Simulation summary

1. β-Si3N4(0001) with 6.0 NH2 and 6.0 NH per nm², etch step (*N)2SnF2 + HF(g) → (*N)SnF3···*NH (HF adding across the Sn-N back bond; once the site has reacted with 1 HF; Sn in place of the reacting Si atom; the site also has a dative bond to *NH2), 1.50 nm² cell: r²SCAN+rVV10 (remark: charges from the smooth valence density) q_Bader(reacting Sn) at the TS 2.45 e, q_Bader(reacting N) at the TS -2.04 e, q_Bader(reacting F) at the TS -0.78 e, q_Bader(reacting H) at the TS 0.61 e